Computed values

We ran HSE06 ΔSCF on r2SCAN+rVV10 geometries on a surface O atom (bonded to 2 Zr, and to Si of the adsorbate; 0.1 Å above the adsorbate-free surface's top heavy atom) beside intact adsorbed SiH2Cl2 on bare monoclinic-phase ZrO2 (-111) substrate (coverage 0.75 per nm²) (remark: its lab check passed, but had no case like this; at best metastable, as a reacted form is lower) and found that its E_B(O 1s) (adsorbate-free surface E_vac = 0, calibrated to one experimental line) is 535.83 eV and its O 1s core-level shift with respect to the substrate line is 0.65 eV.

We ran HSE06 ΔSCF on r2SCAN+rVV10 geometries on a surface O atom (bonded to 3 Hf; 4.7 Å below the adsorbate-free surface's top heavy atom; one of 2 alike) beside intact adsorbed AlCl3 on fluorinated (-111) face of monoclinic-phase HfO2 carrying 18.3 fluorine atoms per square nanometer (coverage 0.76 per nm²) (remark: its lab check passed, but had no case like this; the surface is metastable, as it has a lower form; a bond of the surface opens) and found that its E_B(O 1s) (adsorbate-free surface E_vac = 0, calibrated to one experimental line) is 537.56 eV and its O 1s core-level shift with respect to the substrate line is -0.39 eV.

When a surface O atom (bonded to 2 Al, and to N of the adsorbate; accepting an H bond from O; level with the adsorbate-free surface's top heavy atom) beside reacted atomic N (turned into NH (with H from the slab, on O)) on hydroxyl-terminated α-Al2O3(0001) at a bridging OH coverage of 15.3 nm⁻² (coverage 0.73 per nm²) is calculated with r2SCAN ΔSCF on r2SCAN+rVV10 geometries (remark: its lab check passed, but had no case like this; other products may be lower), the E_B(O 1s) (adsorbate-free surface E_vac = 0, calibrated to one experimental line) is 536.60 eV, the O 1s core-level shift with respect to the substrate line is 2.36 eV, the O 1s initial-state shift vs. the substrate line is 1.94 eV and the O 1s core-level shift from the substrate line (final-state part only) is 0.42 eV.

We ran PBEsol ΔSCF on r2SCAN+rVV10 geometries on an O atom (in H2IO3Si; bonded to 2 O) of the adsorbed product of the step O-SiH2I* + O3 → O-SiHI(OOOH)* (earlier: SiH2I2 binds at O-H and loses I as HI) on α-cristobalite SiO2(101) with 4.9 Q³ silanols/nm² (coverage 0.61 per nm²) (remark: its lab check passed, but had no case like this; the product may have lower forms; less sure, as electrons probably drifted into a level that the hole pulls down) and found that its E_B(O 1s) (adsorbate-free surface E_vac = 0, calibrated to one experimental line) is 541.21 eV and its O 1s core-level shift with respect to the substrate line is 3.26 eV.

We ran HSE06 ΔSCF on r2SCAN+rVV10 geometries on a surface O atom (bonded to Ta, and to Al of the adsorbate; 1.2 Å below the adsorbate-free surface's top heavy atom) beside the adsorbed product of the step O-H* + AlEt3 → O-AlEt2* + C2H6 on a-Ta2O5 (4.7 OH/nm²) (coverage 0.79 per nm²) (remark: its lab check passed, but had no case like this; one small patch, and a learned potential made the glass; the surface is metastable, as it has a lower form; the product may have lower forms) and found that its E_B(O 1s) (adsorbate-free surface E_vac = 0, calibrated to one experimental line) is 534.62 eV and its O 1s core-level shift with respect to the substrate line is -0.70 eV.

We ran HSE06 ΔSCF on r2SCAN+rVV10 geometries on an O atom (in HO4Ru; bonded to Ru, and to Ge of the surface) of reacted RuO4 (turned into HO4Ru (with H from the slab, on Ge)) on Ge(100)-(2×1), with one OH and one H on each dimer, and every OH on the same side of the row (coverage 0.78 per nm²) (remark: its lab check passed, but had no case like this; other products may be lower) and found that its E_B(O 1s) (adsorbate-free surface E_vac = 0, calibrated to one experimental line) is 534.48 eV.

When a surface O atom (bonded to 2 La, and to Hf of the adsorbate; accepting an H bond from O; 0.1 Å above the adsorbate-free surface's top heavy atom) beside the adsorbed product of the step O-H* + O-Hf(C5H5)(NMe2)2* → (O)2Hf(C5H5)(NMe2)* + HNMe2 (earlier: HfCp(NMe2)3 binds at O-H and loses NMe2 as HNMe2) on hydroxyl-covered hexagonal La2O3(0001) bearing 10.0 OH groups per square nanometer (coverage 0.83 per nm²) is calculated with PBEsol ΔSCF on r2SCAN+rVV10 geometries (remark: its lab check passed, but had no case like this; one of several forms of this termination; the surface is metastable, as it has a lower form; the product may have lower forms; a little less sure, as it converged slowly), the E_B(O 1s) (adsorbate-free surface E_vac = 0, calibrated to one experimental line) is 533.27 eV.

We ran PBEsol ΔSCF on r2SCAN+rVV10 geometries on an O atom (in CHO2; bonded to C, and to Y of the surface) of reacted HCOOH (split into CHO2 (on Y) and H (on O)) on hydroxyl-terminated bixbyite Y2O3(111) with 3.1 bridging OH groups per square nanometer (coverage 0.52 per nm²) (remark: its lab check passed, but had no case like this; other products may be lower) and found that its E_B(O 1s) (adsorbate-free surface E_vac = 0, calibrated to one experimental line) is 536.32 eV and its O 1s core-level shift with respect to the substrate line is 3.17 eV.

We ran HSE06 ΔSCF on r2SCAN+rVV10 geometries on a surface O atom (bonded to H and Zn, and to Hf of the adsorbate; donating an H bond to O; 0.5 Å above the adsorbate-free surface's top heavy atom; one of 2 alike) beside intact adsorbed Hf(NMe2)4 on hydroxyl-covered wurtzite-type ZnO(0001) bearing 5.6 bridge-bonded OH groups per square nanometer (coverage 0.92 per nm²) (remark: its lab check passed, but had no case like this; the slab has an unscreened polarization field; the slab's own field lowers the top's lines by roughly 0.2 eV against the substrate's; a bond of the surface opens) and found that its E_B(O 1s) (adsorbate-free surface E_vac = 0, calibrated to one experimental line) is 533.88 eV and its O 1s core-level shift with respect to the substrate line is 0.77 eV.

When an O atom (in CH3O3S; bonded to S) of the adsorbed product of the step OH* + MeSO3H → O3SMe* + H2O on hydroxylated (001) face of anatase-phase TiO2 bearing 4.7 terminal OH groups per square nanometer (coverage 0.78 per nm²) is calculated with PBEsol ΔSCF on r2SCAN+rVV10 geometries (remark: its lab check passed, but had no case like this; the real surface's full reconstruction is left out; the product may have lower forms), the E_B(O 1s) (adsorbate-free surface E_vac = 0, calibrated to one experimental line) is 537.46 eV and the O 1s core-level shift with respect to the substrate line is 1.78 eV.

We ran PBEsol ΔSCF on r2SCAN+rVV10 geometries on a surface O atom (bonded to H and 2 Ga; level with the adsorbate-free surface's top heavy atom) beside reacted H2 (split into H (on Ga) and H (on O)) on clean β-Ga2O3(010) surface (coverage 0.73 per nm²) (remark: its lab check passed, but had no case like this; the surface is metastable, as it has a lower form; other products may be lower) and found that its E_B(O 1s) (adsorbate-free surface E_vac = 0, calibrated to one experimental line) is 538.30 eV and its O 1s core-level shift with respect to the substrate line is 1.87 eV.